{"compound": "Ag4Au4Al", "space_group": "Cm", "method": "r2SCAN+SOC", "formation energy [eV/atom]": -0.1}
{"compound": "MgTiIrAl", "space_group": "F-43m", "system": "Tl substituting for Al, 6.25% Tl", "method": "v2-sregTM", "computed widest gap near the Fermi level [eV]": 0.974, "computed gap between filled and empty levels [eV]": 0.974}
{"compound": "Ta4Mn5NbNi2", "space_group": "C2/m, No. 12", "method": "PET-OMat-S (machine-learned potential)", "transverse speed of sound in a polycrystal [km/s]": 2.524, "elastic Debye temperature [K]": 352.3}
{"compound": "YIn6", "system": "(100)-cut slab, thickness ≈ 10 Å, Ga substituted for the outermost In", "method": "r²SCAN", "computed band gap [eV]": 0.0}
{"compound": "Y2Pd5Si2", "space_group": "P4/mmm, No. 123", "system": "neutral Si vacancy defect (VSi), 36-atom supercell, elemental reference states", "method": "r²SCAN", "formation energy [eV]": 2.3}
{"compound": "Y3RhSi3", "space_group": "P-1", "system": "neutral Y vacancy (16-fold site), 28-atom cell", "method": "r2SCAN+SOC", "density of states within about 0.4 eV of the Fermi level [states/eV per atom]": 0.557}
{"compound": "Pd7CuP2", "space_group": "I4/mmm", "system": "(100) surface, 7.8 Å film", "method": "r²SCAN", "mean distance to the nearest neighbour [Å]": 2.407, "distance between the film's outermost nuclei [Å]": 5.901, "shortest distance between two atoms [Å]": 2.299}
{"compound": "FePtPdCu", "space_group": "I-4m2", "system": "Pb substituting for Pd, 1 in 8", "method": "r²SCAN", "remark": "doubtful", "net spin moment of the cell [μB]": 31.33}
{"compound": "Y4AuAl3", "space_group": "P4/mmm, No. 123", "system": "(110) surface, thickness t = 10.1 Å", "method": "r²SCAN", "surface energy [J/m2]": 1.1}
{"compound": "spinel LiCo2O4", "system": "neutral O vacancy defect (VO), 28-site supercell", "method": "HSE06", "net spin moment of the cell [μB]": 2, "largest spin moment on one atom [μB]": 1.623}
{"compound": "Au3Zn8", "space_group": "C2/m, No. 12", "method": "BLYP", "remark": "doubtful: it includes the strain energy of another functional's geometry", "formation energy [eV/atom]": -0.1}
{"compound": "Ca3Pt7Zn2", "space_group": "C2/m, No. 12", "system": "neutral Pt vacancy defect (VPt) (7-fold site), 36-site supercell", "method": "rev-vdW-DF2", "density of states within about 0.4 eV of the Fermi level [states/eV per atom]": 0.497}